First-principles data

Q: What does DFT-r2SCAN give for Sr3WO6 (tristrontium tungstate) in R-3, #148 (absolute temperature 300 K)?
A: The lattice thermal conductivity is 5.3 W/(m K), the isotopically pure lattice thermal conductivity is 5.3 W/(m K), the lattice thermal conductivity in 100 nm grains is 3.1 W/(m K), the lattice thermal diffusivity is 2.5 mm²/s, the isochoric heat capacity is 2.10 MJ/(m³ K) and the heat capacity weighted anharmonic linewidth percent of frequency is 2.3.

Q: What does r2SCAN+U give for NiFe2(PO4)3 in R-3c, #167 (absolute temperature 300 K) (remark: metallic, and in good metals electrons carry most of the heat; the lattice part leaves out scattering by electrons, so may be too high)?
A: The lattice thermal conductivity (a) is 2.3 W/(m K), the lattice thermal conductivity (b) is 2.3 W/(m K) and the lattice thermal conductivity (c) is 2.4 W/(m K).